Computed values

crystal	symmetry	system	functional	remark	result
monoclinic I4 In1 Na1 Rb2	P2/m, monoclinic	-	HSE06	-	calculated max. energy gap near EF 3.498 eV; calculated gap between the highest occupied and lowest unoccupied levels 3.498 eV
monoclinic CaGe2O5	-	Mg_Ge (6-fold site), sublattice concentration 1/8	DD-RSH-CAM	doubtful: the cells may differ in a second way, such as a distortion that only some of them made, so their differences needn't come from the stated change	calculated max. energy gap near EF 5.228 eV
trigonal Se2 Te1 Zn3	P3m1, trigonal	-	DD-r2SCANH	-	calculated max. energy gap near EF 1.653 eV; calculated gap between the highest occupied and lowest unoccupied levels 1.653 eV
tetragonal Ag6 Ge1 O8 S1	I4_1/amd, tetragonal	Mg_Ag (4-fold site), sublattice concentration 1/12	HSE06	doubtful	calculated max. energy gap near EF 0.677 eV
orthorhombic bismuth indate	Pnma, orthorhombic	Ti_In, sublattice concentration 1/8	HSE06	-	calculated max. energy gap near EF 2.219 eV; calculated gap between the highest occupied and lowest unoccupied levels 2.219 eV; total spin magnetic moment of the cell 1 μB; maximum local spin moment 0.770 μB
Zn6S2SeTe3	Cm	-	LDA	-	calculated max. energy gap near EF 0.497 eV; calculated gap between the highest occupied and lowest unoccupied levels 0.497 eV
triclinic I10 Ru1 Y6	P-1, triclinic	-	r2SCAN50	doubtful	calculated max. energy gap near EF 2.759 eV
monoclinic Hf1 S4 Sn1	C2/m, monoclinic	As_S (next to 2 Hf and 1 Sn), sublattice concentration 1/24	HSE06+D3(BJ)	-	calculated max. energy gap near EF 0.506 eV; calculated gap between the highest occupied and lowest unoccupied levels 0.506 eV; total spin magnetic moment of the cell 1 μB; maximum local spin moment 0.437 μB
tetragonal Ag1 In2 Na1 Te4	I-4, tetragonal	Zn_Ag, sublattice concentration 1/4	PBEsol	-	calculated max. energy gap near EF 0.444 eV; calculated gap between the highest occupied and lowest unoccupied levels 0.000 eV
monoclinic Ag2 Ge1 Rb2 S4	C2/c, monoclinic	Se_S (site 2 of 2), sublattice concentration 1/16	HSE06	-	calculated max. energy gap near EF 2.997 eV; calculated gap between the highest occupied and lowest unoccupied levels 2.997 eV
rhombohedral Cr2 Mn1 O6 Sn1	R3, rhombohedral	Ni_Cr (site 2 of 2), sublattice concentration 1/8	HSE06	-	calculated max. energy gap near EF 2.492 eV; calculated gap between the highest occupied and lowest unoccupied levels 0.000 eV; total spin magnetic moment of the cell 4 μB; maximum local spin moment 4.546 μB
monoclinic Mg3 S2 Se1	Cc, monoclinic	V_S^× (site 2 of 2), 48-atom host supercell	HSE06	-	calculated max. energy gap near EF 2.820 eV; calculated gap between the highest occupied and lowest unoccupied levels 2.820 eV
rhombohedral magnesium hafnate	R-3, rhombohedral	-	HSE06	-	calculated max. energy gap near EF 6.759 eV; calculated gap between the highest occupied and lowest unoccupied levels 6.759 eV
orthorhombic K1 Na1 S1	Pnma, orthorhombic	-	PBEsol	-	calculated max. energy gap near EF 2.550 eV; calculated gap between the highest occupied and lowest unoccupied levels 2.550 eV
monoclinic Br6 Li3 Lu1	C2, monoclinic	O_i^×, 50-atom host supercell	HISS	-	calculated max. energy gap near EF 4.952 eV; calculated gap between the highest occupied and lowest unoccupied levels 4.952 eV
Be4SeTe3	P-4m2	-	HSE06	-	calculated max. energy gap near EF 2.656 eV; calculated gap between the highest occupied and lowest unoccupied levels 2.656 eV